DFT results

crystal & symmetry & functional & bulk modulus [GPa] \\
\hline
Ca3BiO6 & R-3 & SevenNet-l3i5 (machine-learned potential) & 82 \\
CaLaGaSn & Amm2 & PBEsol & 52 \\
Ta2Cr3Fe & R-3m & MACE-MPA-0 (machine-learned potential) & 213 \\
Ca2LaTaO6 & R-3 & SevenNet-l3i5 (machine-learned potential) & 119 \\